Simulation summary

Task: estimate the PBEsol result for a N2TiV(110) slab [P4/mmm] (10.3 Å film).
Answer: average distance from each atom to its closest neighbor 2.012 angstrom, distance between the top and bottom atomic planes of the slab 8.451 angstrom and minimum nearest-neighbour distance 1.900 angstrom